Computed values

Within rev-vdW-DF2, trigonal BeBr2 (P3m1, trigonal) is found to have a magnetic moment of 0.00 μB per atom.
tetragonal Li4TcRhSi2 (P-4m2, tetragonal) was studied in r2SCAN meta-GGA, where its magnetic moment equals 0.00 μB per atom.
Within r2SCAN meta-GGA, orthorhombic CuTeCl (Cmcm, orthorhombic) is found to have an average volume per atom of 25.8 A^3/atom.
Within r2SCAN+rVV10, cubic K16ZrPb12O4 (P-43n, cubic) is found to have a calculated E_gap of 0.73 eV.
Within HSE06 hybrid DFT, tetragonal BaSrO2 (I4_1/amd, tetragonal) is found to have an average volume per atom of 19.1 A^3/atom.
Within r2SCAN+rVV10, Tl2CaS2 (R-3m) is found to have an E_form of -1.23 eV per atom.
Within HSE06 hybrid DFT, orthorhombic Rb2PtTe2 (Immm, orthorhombic) is found to have a calculated smallest direct gap of 2.30 eV.
Within r2SCAN meta-GGA, ThGe2As4 (Cccm) is found to have a magnetic moment of 0.00 μB per atom.